Simulation summary

TiNbCo2Pt2Al2 (Pmmm), 1 + 1 superlattice / r2SCAN / ρ_calc: 10.41 g/cc / average distance from each atom to its closest neighbor: 2.626 angstrom / lattice constant a: 3.653 angstrom / lattice constant b: 3.773 angstrom / cell parameter along the c axis: 8.135 angstrom / mean bond length at the Ti site for 12-fold coordination: 2.695 angstrom
SrPbPI, nanosheet / LDA / enthalpy of formation: -1.0 eV atom⁻¹
CuAl2S4, nanosheet, bilayer, 180° twist, S on top of S / PBE+D3 / N(E) within ~0.2 eV of EF: 0.298 states/eV per atom / interlayer binding energy of the bilayer: 0.532 J m-2
SrO2 (#139) / r2SCAN / conduction-band effective mass: 0.60 m_e
Hg2SeS (#156) / MACE-MPA-0 (machine-learned potential) / polycrystalline shear modulus in the Voigt-Reuss-Hill approximation: 12.89 GPa / VRH-averaged elastic modulus E: 35.12 GPa / C11: 59.29 GPa / C12: 35.80 GPa / C13: 29.55 GPa / C33: 75.41 GPa
RuPtIr2Co2 (#6), 1:1 superlattice / r2SCAN / N(E) within ~0.4 eV of EF: 1.050 states/eV per atom / spin polarization near the Fermi level: -14.34 % / largest single-site spin moment (m_max): 1.935 μ_B
HCdOCl (#186) / PBE / conduction-band effective mass: 0.31 m_e
InSe, nanosheet, 180°-twisted bilayer with Se in the hollow position / PBE+D4 / interlayer binding energy of the bilayer: 0.314 J m-2